DFT results

anatase TiO₂ (I4₁/amd), palladium at the titanium position (PdTi) / HSE06 (remark: this charge state isn't settled) / dNN(Pd–O) at q = -2 1.94 angstrom / off-center distance of the Pd dopant, charge state -2 0.72 angstrom / dNN(Pd–O) at q = -3 2.05 angstrom / off-center distance of the Pd dopant, charge state -3 0.38 angstrom